Computed values

Q: What does r²SCAN give for La<sub>2</sub>Ir<sub>5</sub>B<sub>4</sub> (space group Fmmm, orthorhombic)?
A: The net magnetization is 0.00 Bohr magnetons per atom.

Q: What does r2SCAN+rVV10 give for Zr4P5Se3 (space group P4mm)?
A: The net magnetization is 0.00 Bohr magnetons per atom.